Calculated properties

We ran the study of a defect (r²SCAN, against HSE06's band edges) on Fe_i in ZrBi2O5 [Pnma] and found that its defect's formation energy in mid-gap, under the growth that favours it is 1.68 eV and its interstitial's formation energy in mid-gap, from its element is 0.67 eV.